DFT results

YPmK2S4 (P2/m); r2SCAN+rVV10; me* (DOS) 1.2 m_0; 300 K effective density of conduction-band states NC 3.1e+19 cm⁻³; energy offset of the second conduction band from the first 0.02 eV; effective hole mass 0.89 m_0; mdh* 1.7 m_0; effective density of states for holes at T = 300 K 5.5e+19 cm⁻³